With r2SCAN, we obtain for CaCu5-type YFe5 [P6/mmm] a resistivity times mean free path along worst axis of 13.9 ×10⁻¹⁶ Ω m² and a spin polarisation of current of 54 %. Calculations on Zn6TaZr2 [#191] with r2SCAN yield a resistivity times mean free path along worst axis of 19.4 ×10⁻¹⁶ Ω m². Calculations on Al3ZnLi4 [#115] with r2SCAN yield a resistivity times mean free path along worst axis of 19.3 ×10⁻¹⁶ Ω m². Calculations on LaRhCN [P4/nmm] with r2SCAN yield a resistivity times mean free path along worst axis of 16.4 ×10⁻¹⁶ Ω m². With r2SCAN, we obtain for Ca5In6 [Immm] a resistivity times mean free path along worst axis of 43.0 ×10⁻¹⁶ Ω m². Calculations on ZnAg [#141] with r2SCAN yield a resistivity times mean free path along worst axis of 16.6 ×10⁻¹⁶ Ω m². Calculations on YPdPt4Al2 [I4/mmm] with r2SCAN yield a resistivity times mean free path along worst axis of 24.0 ×10⁻¹⁶ Ω m². With r2SCAN, we obtain for Ni3Fe [#65] a resistivity times mean free path along worst axis of 7.97 ×10⁻¹⁶ Ω m² and a spin polarisation of current of 52 %. Calculations on Al4Pt2Ni3 [#12] with r2SCAN yield a resistivity times mean free path along worst axis of 15.7 ×10⁻¹⁶ Ω m². With r2SCAN, we obtain for SnInPd2 [#74] a resistivity times mean free path along worst axis of 16.8 ×10⁻¹⁶ Ω m². With r2SCAN, we obtain for PtAu2Sn3 [R-3c] a resistivity times mean free path along worst axis of 14.5 ×10⁻¹⁶ Ω m². Calculations on La3CaS4 [#65] with r2SCAN yield a resistivity times mean free path along worst axis of 20.6 ×10⁻¹⁶ Ω m².